Computed values

harmonic transition-state theory on optB88-vdW//rev-vdW-DF2 predicts that the decomposition of surface-bound COOH to surface-bound COH and oxygen adatom on Ru(101̄5) (remark: the same calculation in rev-vdW-DF2 missed its lab check on barriers) has a base-10 logarithm of the forward reaction rate constant in s⁻¹ at 200 °C of 2.2, a base-10 logarithm of the forward reaction rate constant in s⁻¹ at 300 °C of 4.0, a base-10 logarithm of the forward reaction rate constant in s⁻¹ at 400 °C of 5.2 and a log10 of the backward rate constant in site⁻¹ s⁻¹ at 300 °C and unit coverages of -0.9. harmonic transition-state theory on r2SCAN+rVV10//rev-vdW-DF2 gives the reaction CH3C(CH)O* → CH3C(C)O* + H* on Mo(321) (remark: the same calculation in rev-vdW-DF2 missed its lab check on barriers) a base-10 logarithm of the forward reaction rate constant in s⁻¹ at 200 °C of 10.9, a base-10 logarithm of the forward reaction rate constant in s⁻¹ at 300 °C of 11.3, a base-10 logarithm of the forward reaction rate constant in s⁻¹ at 400 °C of 11.5 and a log10 of the backward rate constant in site⁻¹ s⁻¹ at 300 °C and unit coverages of 3.1. harmonic transition-state theory on r2SCAN+rVV10//rev-vdW-DF2 gives the reaction Al(CH3)2Cl2* + Rh(CO)2* → Rh(CH3)(CO)2* + Al(CH3)Cl2* on Al/Rh-terminated RhAl(110) (remark: the same calculation in rev-vdW-DF2 missed its lab check on barriers; the saddle is only one stage's, and another may be higher; DFT didn't follow the whole path; the saddle is mainly another motion than the bond's breaking) a log10 of the forward rate constant in site⁻¹ s⁻¹ at 200 °C and unit coverages of 2.6, a log10 of the forward rate constant in site⁻¹ s⁻¹ at 300 °C and unit coverages of 4.0, a log10 of the forward rate constant in site⁻¹ s⁻¹ at 400 °C and unit coverages of 5.0 and a log10 of the backward rate constant in site⁻¹ s⁻¹ at 300 °C and unit coverages of 3.1. harmonic transition-state theory on r2SCAN+rVV10//rev-vdW-DF2 gives the reaction Ir(CH2CHCH2)2* + O* → Ir(CH2CHCH2)* + CH2CH(CH2)O* on Ir(111) (remark: the same calculation in rev-vdW-DF2 missed its lab check on barriers; the barrier may be far too high, as the path may not begin at the reactant's lowest pose; only an estimate, as no saddle converged) a log10 of the forward rate constant in site⁻¹ s⁻¹ at 200 °C and unit coverages of -8.4, a log10 of the forward rate constant in site⁻¹ s⁻¹ at 300 °C and unit coverages of -4.7, a log10 of the forward rate constant in site⁻¹ s⁻¹ at 400 °C and unit coverages of -2.0 and a log10 of the backward rate constant in site⁻¹ s⁻¹ at 300 °C and unit coverages of -2.2. harmonic transition-state theory on rev-vdW-DF2 predicts that the reaction Rh(CH2CHCHCH2)(Cp)* + H* → Rh(CH2CHCHCH2)* + CpH* on Rh(111) (remark: this method missed its lab check on barriers; the saddle is only one stage's, and another may be higher; a lower path, on which other bonds change too, may exist; DFT didn't follow the whole path) has a log10 of the forward rate constant in site⁻¹ s⁻¹ at 200 °C and unit coverages of -3.3, a log10 of the forward rate constant in site⁻¹ s⁻¹ at 300 °C and unit coverages of -0.5, a log10 of the forward rate constant in site⁻¹ s⁻¹ at 400 °C and unit coverages of 1.4 and a log10 of the backward rate constant in site⁻¹ s⁻¹ at 300 °C and unit coverages of 1.0. harmonic transition-state theory on RPBE//rev-vdW-DF2 predicts that the elementary step CH₂OH* + * → HCHO* + H* on NiSi₂(111) with Si termination has a base-10 logarithm of the forward reaction rate constant in s⁻¹ at 200 °C of 1.3, a base-10 logarithm of the forward reaction rate constant in s⁻¹ at 300 °C of 3.2, a base-10 logarithm of the forward reaction rate constant in s⁻¹ at 400 °C of 4.4 and a log10 of the backward rate constant in site⁻¹ s⁻¹ at 300 °C and unit coverages of 2.1. harmonic transition-state theory on rev-vdW-DF2 gives the reaction O2* → 2 O* on Mo/Si-terminated tetragonal MoSi2(110) (remark: this method missed its lab check on barriers; it probably has a faster way to split; the saddle is mainly another motion than the bond's breaking) a base-10 logarithm of the forward reaction rate constant in s⁻¹ at 200 °C of 11.7, a base-10 logarithm of the forward reaction rate constant in s⁻¹ at 300 °C of 11.9, a base-10 logarithm of the forward reaction rate constant in s⁻¹ at 400 °C of 12.0, a log10 of the backward rate constant in site⁻¹ s⁻¹ at 300 °C and unit coverages of -23.9 and a log10 of the probability of reaction per surface impingement from the gas at 300 °C of 0.0. harmonic transition-state theory on RPBE//rev-vdW-DF2 gives SiH₃SiHSiH₃(a) → SiH₃SiH(a) + SiH₃(a), NiSi(111), Ni/Si termination (remark: an earlier saddle may be higher) a base-10 logarithm of the forward reaction rate constant in s⁻¹ at 200 °C of 5.1, a base-10 logarithm of the forward reaction rate constant in s⁻¹ at 300 °C of 6.4, a base-10 logarithm of the forward reaction rate constant in s⁻¹ at 400 °C of 7.3 and a log10 of the backward rate constant in site⁻¹ s⁻¹ at 300 °C and unit coverages of 2.0.